compound  system  functional  remark  ⁷¹Ga quadrupolar coupling constant C_Q [MHz]  EFG asymmetry parameter η
amorphous InGaZnO4  Ga atom (bonded to 5 O; 2.80 Å from the defect) at interstitial H (charge -1; as a hydroxyl; nearest metals In at 2.6 Å, Zn at 2.6 Å, Ga at 2.7 Å, Ga at 2.8 Å and In at 3.0 Å)  r2SCAN meta-GGA  such values missed their lab check; a learned potential made the glass; metals trap two of the electrons, and in HSE06 such forms are almost never as stable as charge +1; includes a lasting rearrangement of the glass; the sign means little, as η is near 1  -22.4  0.90